SiC [F-43m], S on C's site at the Si core of the 90° Shockley partial, Burgers vector 1/6⟨112⟩, line along ⟨110⟩, glide plane (111), core structure: glide set, with the double-period reconstruction, one defect per 12.3 Å of line by HSE06 on r2SCAN geometries (remark: the same calculation in r2SCAN missed its lab check in Si) → dislocation binding energy of the defect with charge +2, positive if attractive 1.21 eV
GaAs [F-43m], interstitial Li at the As core of the perfect 60° dislocation, Burgers vector 1/2⟨110⟩, line along ⟨110⟩, glide plane (111), core structure: glide set, with a 5/7 ring and a single period, one defect per 16.0 Å of line by HSE06 on r2SCAN geometries (remark: the same calculation in r2SCAN missed its lab check in Si; includes the potential of a charged line, which depends on the cell) → dislocation binding energy of the defect with charge +1, positive if attractive 0.65 eV
Si [Fd-3m], Ag on Si's site at the Frank partial of interstitial type, Burgers vector 1/3⟨111⟩, line along ⟨110⟩, fault plane (111), core structure: 5/7 ring, with every atom fourfold, one defect per 15.4 Å of line by DFT (r2SCAN) (remark: this method missed its lab check) → defect–dislocation binding energy at EF = EV + 0.16 eV, positive for attraction 2.02 eV, defect–dislocation binding energy at EF = EV + 0.42 eV, positive for attraction 2.28 eV